CoPt₄Ni₄ (I4/mmm), silver atom occupying a nickel lattice site, 1-in-12 replacement by HSE12 → max. atomic spin moment ms 2.473 μB